Computed values

According to DFT-HSE06, V_As+H near the interface of Al$_{2}$O$_{3}$ and As-terminated In$_{0.5}$Ga$_{0.5}$As(001) (at a depth of 1.1 Å in In$_{0.5}$Ga$_{0.5}$As, measured from interface 1 between its upper As-terminated (001) face and Al$_{2}$O$_{3}$) (remark: one site in one model; one charge is only metastable; this method missed its lab check) has a Fermi level position above the In$_{0.5}$Ga$_{0.5}$As VBM where the stable charge state changes between +2 and +1 of 0.78 eV.